Simulation summary

Rb3Nb2AsSe11 (Cc) was studied in AM05, where its unit-cell edge length a equals 15.110 Å, its lattice constant b equals 13.801 Å, its cell length c equals 10.055 Å and its lattice angle β equals 97.18 °.
Ta$_{2}$NiS$_{5}$ (Cmcm) was studied in rev-vdW-DF2, where its cell volume per atom equals 19.5 Å3/atom.